Calculated properties

Crystal  Space group  System  Theory  Remark  Result
Gd2 O5 Ti1  #14  T/K = 300  DFT (r2SCAN)  -  median heat-carrier MFP 35 nm; median phonon group velocity (heat-carrying modes) 2.7 km s⁻¹; κ-weighted median phonon relaxation time 14 ps
Li8 O6 Si1  #185  -  DFT (r2SCAN)  -  elastic constant C11 162 GPa; elastic constant C12 43.1 GPa; elastic constant C13 48.9 GPa; elastic constant C33 156 GPa; elastic constant C44 68.9 GPa
Ag2 Ge1 S2 Se1  #36  -  DFT (r2SCAN)  -  average on-site IFC (Ag) 44 N/m; average on-site IFC (Ge) 216 N/m; average on-site IFC (Se) 113 N/m; average on-site IFC (S) 136 N/m
Tc2P3  C2/m  holes  HSE06 + spin-orbit coupling  -  S (900 K, doping 1e+18 cm⁻³) 5 uV/K; S (900 K, doping 1e+19 cm⁻³) 5 uV/K; S (900 K, doping 1e+20 cm⁻³) 5 uV/K; S (900 K, doping 1e+21 cm⁻³) 6 uV/K
β-Zn2V2O7  C2/m  -  DFT (r2SCAN)  -  frequency of the highest polar LO mode 1010 cm-1
MgV2O5  Cmcm  at 300 K  r²SCAN+U  -  lattice thermal conductivity 6.5 W/m·K; monoisotopic lattice thermal conductivity 6.5 W/m·K; κL at 100 nm grain size 4.3 W/m·K; thermal diffusivity of the lattice 2.7 mm²/s; heat capacity at constant volume (Cv) 2.37 MJ/(m³ K); heat-capacity-weighted anharmonic phonon linewidth as a percentage of frequency 2.6
Ag1 Br2 Cs1  #63  valence-band holes  r²SCAN + spin-orbit coupling  -  S (600 K, doping 1e+18 cm⁻³) 722 uV/K; S (600 K, doping 1e+19 cm⁻³) 523 uV/K; S (600 K, doping 1e+20 cm⁻³) 325 uV/K; S (600 K, doping 1e+21 cm⁻³) 129 uV/K
anti-Ruddlesden-Popper Ca4Sb2O  -  conduction electrons  HSE06 + spin-orbit coupling  -  max. power factor/τ (Seebeck magnitude ≥ 100 μV/K, T = 600 K) 7.0 ×10¹⁰ W/(m K² s); max. power factor/τ (Seebeck magnitude ≥ 100 μV/K, T = 900 K) 15 ×10¹⁰ W/(m K² s)
Mg1 N1 Zr3  #221  -  DFT (r2SCAN)  -  vibrational free energy at 50 K 44 meV per atom; vibrational free energy at 100 K 41 meV per atom; vibrational free energy at 200 K 27 meV per atom; vibrational free energy at 298 K 3 meV per atom; vibrational free energy at 600 K -111 meV per atom; vibrational free energy at 1000 K -320 meV per atom
Sm2O2Te  I4/mmm  at 300 K  DFT (r2SCAN)  -  lattice thermal conductivity along the a axis within a single 100 nm grain 6.4 W/m·K; lattice contribution to the thermal conductivity along b within one grain of size 100 nm 6.4 W/m·K; κL along c in a single 100 nm grain 1.6 W/m·K
NiP2O7  P21  at 600 K  r²SCAN+U  -  phonon thermal conductivity along the a axis 3.4 W/m·K; b-axis lattice thermal conductivity 2.2 W/m·K; c-axis phonon thermal conductivity kph 2.6 W/m·K
As1 Ca2 P1 Zn1  #36  -  DFT (r2SCAN)  -  refractive index for light polarized along the a axis 2.982; index of refraction for b-polarized light 2.943; nc 2.974
B1 Mg2 O5 V1  #55  -  r²SCAN+U and HSE06  -  band center of the strongest IR absorption 1234 cm-1; intensity of the strongest infrared line 1432 km/mol; total IR intensity 7065 km/mol; frequency of the highest polar LO mode 1371 cm-1
CuAu-ordered Ga2AsP  P-4m2  -  r²SCAN + spin-orbit coupling  -  900 K thermoelectric power (TEP) without doping -210 uV/K
Ge2 La6 Ru1 S14  #143  -  DFT (r2SCAN)  signs depend on the cell's orientation  piezo coefficient d11 0.0 pC/N; piezo coefficient d14 1.1 pC/N; piezo coefficient d15 5.7 pC/N; piezo coefficient d22 -0.4 pC/N; piezo coefficient d31 6.7 pC/N; piezo coefficient d33 -10.9 pC/N
beta-KSiH3  -  -  DFT (r2SCAN)  -  RMS atomic displacement (H, a axis, 298 K) 0.205 angstrom; b-axis RMS displacement of H at 298 K 0.209 angstrom; root-mean-square displacement of hydrogen along the c axis at 298 K 0.228 angstrom